DFT results

ωB97X-D3(BJ) gives the reactant complex of the gas-phase protolysis IrF6 + CH3SH → Ir(CH3S)F5 + HF (quartet) a r(H–F) for the bond made in the reaction of 1.59 Å and a Mayer bond order for the hydrogen–fluorine bond established in the course of the reaction of 0.10.

ωB97X-D3(BJ) gives the transition state for the gas-phase protolysis reaction NbF2I3 + HI → NbFI4 + HF (singlet path) a distance between the H and F atoms of the bond being made of 1.28 Å and a Mayer bond order (MBO) of the H–F bond being formed of 0.29.

ωB97X-D3(BJ) predicts that the reactant complex of the gas-phase protolysis WOF4 + CH3CH2OH → WO(CH3CH2O)F3 + HF (singlet) has a r(H–F) for the bond made in the reaction of 2.53 Å and a Mayer bond order for the hydrogen–fluorine bond established in the course of the reaction of 0.00.